Computed values

With scalar-relativistic Hartree-Fock, we obtain for an isolated neutral Lu–Hg atom pair (lowest-energy electronic solution found, vs. two non-interacting atoms) (remark: not checked against measurements) an E_int at R = 2.8 Å of 0.247 eV.
Calculations on an isolated pair of neutral Re and Ir atoms (lowest electronic state found, relative to the separate atoms) with scalar-relativistic ωB97M-V (remark: not checked against measurements) yield an E_int at R = 1 Å of 293.8 eV.
With scalar-relativistic ωB97M-V, we obtain for an isolated neutral Hf–Hg atom pair (lowest-energy electronic solution found, vs. two non-interacting atoms) (remark: not checked against measurements) an E_int at R = 1 Å of 315.2 eV.